DFT results

Formula  Space group  Case  Functional  Result
Cr₃FeO₆  R3  neutral interstitial Fe, cell size N_atoms = 40  PBE  largest shift of a host atom 0.371 Å
cubic double perovskite strontium aluminum tantalate  -  -  MACE-MPA-0 (machine-learned potential)  volume 12 Å³/atom